Calculated properties

## SrBi2Nb2O9 [Cmc21]
HSE results
remark: the highest of several in any direction
ωLO(Γ): 903 cm-1

## pyrochlore Y2Ti2O7 [Fd-3m]
r²SCAN+D4 results
remark: the highest of several
ωLO(Γ): 737 cm-1

## Hf₂La₂O₇ pyrochlore
B3LYP results
remark: the highest of several
ωLO(Γ): 641 cm-1

## hexagonal CdS
GGA-PBE results
remark: the highest of several in any direction
ωLO(Γ): 279 cm-1
measured: zone-centre LO phonon 306 cm⁻¹ (wurtzite, A1)

## chalcostibite CuS₂Sb
r²SCAN+D3 results
remark: the highest of several in any direction
ωLO(Γ): 351 cm-1

## spinel Co₃O₄
RPBE results
remark: the highest of several
ωLO(Γ): 570 cm-1

## anatase O₂Ti [I4₁/amd]
B3LYP results
remark: the highest of several in any direction
ωLO(Γ): 862 cm-1

## cubic BaO₃Zr [Pm-3m]
GGA-PBEsol results
remark: the highest of several
ωLO(Γ): 691 cm-1